Task: estimate the DFT (r2SCAN) result for MnAl2 (Fd-3m).
Answer: states at the Fermi level per eV per atom of its element (Mn 3d) 0.72 and states at the Fermi level per eV per atom of its element (Al 3p) 0.20

Q: What does DFT (r2SCAN) give for the 121Sb nuclear gamma resonance (NGR) spectrum of Zn2Gd2SbAsO2 (No. 99)?
A: The isomer shift against InSb (Sb) is 0.83 mm/s, the quadrupole coupling (Sb) is -3.96 mm/s, the field gradient Vzz (Sb) is 9.03 ×10²¹ V/m² and the field gradient's asymmetry (Sb) is 0.00.

Task: estimate the r²SCAN+U result for K2CuUCl8 (P2/m).
Answer: quadrupole coupling size (Cu) 26.2 MHz and highest NQR line (Cu) 13.1 MHz

Q: What does DFT (r2SCAN) give for Sn4Rh3NiLa2 (No. 115)?
A: The field gradient Vzz (La) is 4.37 ×10²¹ V/m², the field gradient's asymmetry (La) is 0.31, the quadrupole coupling size (La) is 21.8 MHz, the highest NQR line (La) is 4.62 MHz, the field gradient Vzz (Ni) is 1.14 ×10²¹ V/m² and the field gradient's asymmetry (Ni) is 0.00.

Task: estimate the r²SCAN+U result for NpHgRb2Cl6 (No. 146).
Answer: energy of formation -2.0 eV per atom

Task: estimate the DFT (r2SCAN) result for CuLi2N (No. 62).
Answer: nearest neighbours (Cu–N) 1.83 Å and nearest neighbours (Li–N) 2.06 Å

Q: What does r²SCAN+rVV10 give for Ag3Gd2RbTe5 (No. 63)?
A: The hole mass (along a) is 0.20 m_e, the hole mass (along c) is 0.70 m_e and the hole mass (along b) is 1.8 m_e.

Task: estimate the DFT (r2SCAN) result for the 193Ir Mössbauer spectrum of Sc2Ru3Ir (P63/mmc).
Answer: isomer shift against Ir metal (Ir) 1.33 mm/s

Q: What does r²SCAN+rVV10 give for the 121Sb nuclear gamma resonance (NGR) spectrum of Bi2Sn3Sb6 (No. 166)?
A: The mean isomer shift against InSb is -1.90 mm/s.

Q: What does r²SCAN + SOC give for PbFCl-type EuBrF (P4/nmm)?
A: The spin magnetisation is 1.26 T.

Task: estimate the DFT (r2SCAN) result for Pd4La3As4 (No. 71).
Answer: mean interband ε2 from 800 to 2500 nm 24

Q: What does DFT (r2SCAN) give for AuNiFe2 (No. 123)?
A: The interband ε2 (0.5 eV) is 25, the interband ε2 (0.75 eV) is 24, the interband ε2 (1 eV) is 20, the interband ε2 (1.25 eV) is 20, the interband ε2 (1.5 eV) is 24 and the interband ε2 (2 eV) is 19.

Task: estimate the r²SCAN+U result for LiFe(PO4)(OH) (P-1).
Answer: Neel temperature 83 K, mean field temperature 196 K, Curie Weiss temperature -219 K, magnon bandwidth 21 meV, fastest magnon speed 10 km/s and slowest magnon speed 2.0 km/s

Q: What does DFT (r2SCAN) give for In2MgCa (No. 62)?
A: The energy of formation is -0.4 eV per atom.

Q: What does DFT (r2SCAN) give for Al5Rh6Hf (No. 65) (remark: metallic, and in good metals electrons carry most of the heat)?
A: The bulk over shear modulus is 2.66, the longitudinal sound speed is 5.82 km/s, the transverse sound speed is 2.91 km/s, the mean sound speed is 3.26 km/s, the Debye temperature is 404 K and the minimum lattice thermal conductivity is 1.1 W/(m K).

Task: estimate the hybrid DFT (HSE06) result for Pu2CdTl3S6 (No. 12).
Answer: calculated band gap 0.4 eV